Within HSE06 on r²SCAN geometries, an O atom (neighbours Ga at 1.93 Å (which has 4 O), Ga at 1.98 Å (5 O), In at 2.26 Å (5 O), In at 2.39 Å (4 O); 4.22 Å from the defect) at an O vacancy holding one H (charge 0; as H on metal; the missing O was bonded to 2 In and 1 Ga; nearest metals Ga at 1.8 Å, In at 2.3 Å, In at 2.6 Å, In at 3.7 Å and In at 3.7 Å) in amorphous In-Ga oxide (In:Ga = 1:1) (remark: a learned potential made the glass; it may ionize in a larger cell; this form is never the stable one in HSE06) is found to have an integrated s spin density within the atom's PAW sphere of 0.012 electrons and a n$_p$↑ − n$_p$↓ within the atomic PAW sphere of 0.047 electrons.
Within r²SCAN, an In atom (neighbours O at 2.07, 2.07, 2.08 and 2.10 Å; nearest metal Zn at 3.09 Å; 2.3 Å from the defect) at an O vacancy holding one H (charge 0; as H on metal; the missing O was bonded to 3 In and 1 Ga; nearest metals In at 1.9 Å, Zn at 2.1 Å, In at 2.3 Å, Ga at 3.0 Å and Ga at 3.5 Å) in reduced-density amorphous InGaZnO$_4$ (ρ = 5.53 g cm⁻³) (remark: a learned potential made the glass; this form is never the stable one in HSE06) is found to have an integrated s spin density within the atom's PAW sphere of 0.016 electrons, a n$_p$↑ − n$_p$↓ within the atomic PAW sphere of 0.004 electrons and an on-site d spin population (PAW sphere) of 0.002 electrons.
An In atom (neighbours O at 2.05, 2.14, 2.18, 2.18, 2.25 and 2.51 Å; nearest metal Ga at 2.93 Å; 5.22 Å from the defect) at an O vacancy holding one H (charge 0; as H on metal; the missing O was bonded to 3 Ga; nearest metals Ga at 1.9 Å, Ga at 1.9 Å, Ga at 2.0 Å, Ga at 3.3 Å and Ga at 3.3 Å) in amorphous In-Ga-Zn-O (In:Ga:Zn = 1:3:2) was studied in LAK on r²SCAN geometries (remark: a learned potential made the glass; it may ionize in a larger cell; this form is never the stable one in HSE06), where its integrated s spin density within the atom's PAW sphere equals 0.009 electrons, its n$_p$↑ − n$_p$↓ within the atomic PAW sphere equals 0.003 electrons and its on-site d spin population (PAW sphere) equals 0.001 electrons.
Within HSE06 on r²SCAN geometries, an In atom (neighbours O at 2.05, 2.08 and 2.10 Å; H at 2.24 Å; nearest metal In at 2.97 Å; 2.11 Å from the defect) at an O vacancy holding one H (charge 0; as H on metal; the missing O was bonded to 2 In and 2 Zn; nearest metals Zn at 1.9 Å, Zn at 2.1 Å, In at 2.1 Å, In at 2.3 Å and In at 3.7 Å) in amorphous In-Ga-Zn-O (In:Ga:Zn = 5:1:6) (remark: a learned potential made the glass; this form is never the stable one in HSE06) is found to have an integrated s spin density within the atom's PAW sphere of 0.046 electrons, a n$_p$↑ − n$_p$↓ within the atomic PAW sphere of 0.055 electrons and an on-site d spin population (PAW sphere) of 0.008 electrons.